DFT results

* Al1 Ti3 Zn2 in P4/mmm, No. 123: PET-OMat-S (machine-learned potential) G_H 48.41 GPa, Hill-averaged Young's modulus 125.7 GPa, C11 137.6 GPa, C12 84.44 GPa, C13 88.04 GPa, C33 139.5 GPa
* Ba1 Bi2 Na4 in R-3m, No. 166: PET-MAD-S 1.6 (machine-learned potential) G_H 14.87 GPa, Hill-averaged Young's modulus 35.89 GPa, C11 48.25 GPa, C12 11.61 GPa, C13 7.92 GPa, C33 35.01 GPa
* Au4 Cd2 La5 Y1 in I4mm, No. 107: MACE-MPA-0 (machine-learned potential) G_H 16.84 GPa, Hill-averaged Young's modulus 46.00 GPa, C11 85.97 GPa, C12 38.35 GPa, C13 48.15 GPa, C33 72.22 GPa
* As1 Bi3 Se6 in R3m, No. 160: MACE-MPA-0+D3(BJ) (machine-learned potential) G_H 17.66 GPa, Hill-averaged Young's modulus 46.39 GPa, C11 78.29 GPa, C12 31.94 GPa, C13 29.70 GPa, C33 47.09 GPa
* CuAg2SbTe4 in Cmmm: MACE-MPA-0 (machine-learned potential) G_H 17.02 GPa, Hill-averaged Young's modulus 46.00 GPa, maximum phonon frequency at Γ (simulation cell) 120.1 1/cm, Poisson's ratio from the Hill-averaged bulk and shear moduli 0.351, longitudinal sound velocity v_l (polycrystalline) 3.172 km/s, S-wave velocity of the polycrystalline material 1.520 km/s
* Sr2HfSe4 in Pbam: SevenNet-l3i5+D3(BJ) (machine-learned potential) G_H 22.15 GPa, Hill-averaged Young's modulus 58.01 GPa, Poisson's ratio from the Hill-averaged bulk and shear moduli 0.310, longitudinal sound velocity v_l (polycrystalline) 3.749 km/s, S-wave velocity of the polycrystalline material 1.968 km/s, elastic-constant Debye temperature T_D 216.4 K
* Cs1 Sn1 Te3 in P-1, No. 2: r2SCAN G_H 4.91 GPa, Hill-averaged Young's modulus 12.74 GPa, maximum phonon frequency at Γ (simulation cell) 203.7 1/cm, Poisson's ratio from the Hill-averaged bulk and shear moduli 0.298, longitudinal sound velocity v_l (polycrystalline) 1.899 km/s, S-wave velocity of the polycrystalline material 1.018 km/s
* TiTaN2 in Pmmn: PET-OMat-S (machine-learned potential) G_H 143.6 GPa, Hill-averaged Young's modulus 370.1 GPa, Poisson's ratio from the Hill-averaged bulk and shear moduli 0.289, longitudinal sound velocity v_l (polycrystalline) 6.787 km/s, S-wave velocity of the polycrystalline material 3.700 km/s, elastic-constant Debye temperature T_D 567.2 K